First-principles data

formula & space group & functional & small-sphere absorption in water over the 400–700 nm range [μm²/μm³] & small-sphere absorption in water over the 700–1350 nm range [μm²/μm³] \\
\hline
AgPd12Mg3 & P4/mmm & r²SCAN & 18 & 4.6 \\
Al7Ag2Sc3 & R-3m & r²SCAN & 12 & 4.0 \\